GFN1-xTB (tight binding) run on AlB3N4 (space group Imm2), at 2 GPa finished: effective mass of electrons = 0.86 m₀
optB88-vdW run on MoCSi (space group I4mm, #107) finished: calculated VBM–CBM gap = 0.00 eV
DFT (PBE) run on m-Ni4B3, -3% (100) biaxial strain finished: longest center-to-vertex distance in the B coordination polyhedron = 2.160 angstrom, ε_⊥ (normal to the (100) plane) = 2.455 %
DFT-LDA run on gallium(II) sulfide (GaS) (space group R-3m, #166), -2.4% (0001) biaxial strain finished: lowest Γ-point phonon frequency excluding acoustic modes (imaginary reported as negative) = 72.95 cm^-1
DFT (PBEsol) run on V2MnCoO7 (space group C2, #5), -1.5% uniaxial strain parallel to [010] finished: volume = 11.7 Å3/atom
r2SCAN meta-GGA run on FeCo2K5O6 (space group I-42d, #122) finished: largest atomic spin magnetic moment = 3.830 μ_B
DFT (PBEsol) run on ordered Cd1.5Zn1.5Ga (space group Amm2, #38) (remark: doubtful) finished: DOS within ~0.2 eV of E_F = 0.280 states/eV per atom
DFT (PBEsol) run on Ga2InPSb2 (space group P3m1), on the lattice of Ga2InAsSb2 finished: DOS within ~0.2 eV of E_F = 0.107 states/eV per atom